{"compound": "Pb2GeSn", "space_group": "Pmm2, orthorhombic", "method": "DFT-LDA", "ΘD (elastic) [K]": 171.1}
{"compound": "Bi2Ba2O2TeS2", "space_group": "C2/m, monoclinic", "method": "HSE12s", "ΘD (elastic) [K]": 191.5}
{"compound": "AgRuMo", "space_group": "I4mm, tetragonal", "method": "HSE06 hybrid DFT", "ΘD (elastic) [K]": 363.6}
{"compound": "BiCa2NaO", "space_group": "P4/mmm, tetragonal", "method": "DFT (PBEsol)", "ΘD (elastic) [K]": 341.5}
{"compound": "SnGaPdLa", "space_group": "R3m, rhombohedral", "method": "DFT (PBEsol)", "ΘD (elastic) [K]": 249.3}
{"compound": "InNiCu2", "space_group": "P4/mmm, tetragonal", "method": "DFT (PBEsol)", "ΘD (elastic) [K]": 329.5}
{"compound": "Be4Mg2S3Se3", "space_group": "P3m1, trigonal", "method": "HSE06 hybrid DFT", "ΘD (elastic) [K]": 421.6}
{"compound": "TlSbBr6", "space_group": "C2/m", "method": "r2SCAN meta-GGA", "ΘD (elastic) [K]": 87.89}